Simulation summary

CaCl2-type calcium dibromide was studied in HSE06 hybrid DFT, where its calculated minimum direct energy gap equals 5.93 eV.
Within HSE06 hybrid DFT, Li5O5Sb [C2/m] is found to have a calculated minimum direct energy gap of 5.41 eV, a density of 3.71 g/cm3 and a formation energy ΔEcp relative to the most competing phases of -20 meV atom⁻¹.
GeO6TeZn [P4_2nm] was studied in HSE06 hybrid DFT, where its calculated minimum direct energy gap equals 2.75 eV, its calculated Eg (with SOC) equals 2.76 eV, its density equals 6.43 g/cm3 and its formation energy ΔEcp relative to the most competing phases equals 13 meV atom⁻¹.
Within HSE06 hybrid DFT, Ba4In6O13 [Iba2] is found to have a calculated minimum direct energy gap of 1.65 eV.
Within r2SCANh, CaCu16Se32Si8Sr7 [P1] is found to have a calculated minimum direct energy gap of 1.91 eV, a density of 4.89 g/cm3 and a formation energy ΔEcp relative to the most competing phases of 35 meV atom⁻¹.
Within HSE06 hybrid DFT, As2Cs2Ni [Cmcm] is found to have a calculated minimum direct energy gap of 1.76 eV and a calculated Eg (with SOC) of 1.52 eV.
Within r2SCAN+U, Fe3Li5O10Ti2 [P-1] is found to have a calculated minimum direct energy gap of 1.22 eV.
Within HSE06+D3, Ag2SiTe4Zn [I-4] is found to have a calculated minimum direct energy gap of 1.73 eV, a calculated Eg (with SOC) of 1.52 eV, a density of 5.98 g/cm3 and a formation energy ΔEcp relative to the most competing phases of 5 meV atom⁻¹.
AsBiSe3 [Pnma] was studied in HSE06 hybrid DFT, where its calculated minimum direct energy gap equals 1.56 eV and its calculated Eg (with SOC) equals 1.10 eV.
Within HSE06 hybrid DFT, LaMn3Rh4O12 [Im-3] is found to have a calculated minimum direct energy gap of 2.44 eV, a density of 7.17 g/cm3 and a formation energy ΔEcp relative to the most competing phases of -14 meV atom⁻¹.
Bi2In3S7 [C2/m] was studied in HSE06 hybrid DFT, where its calculated minimum direct energy gap equals 1.98 eV.
B2Na2Se7 [C2/c] was studied in HSE06 hybrid DFT, where its calculated minimum direct energy gap equals 2.59 eV and its calculated Eg (with SOC) equals 2.48 eV.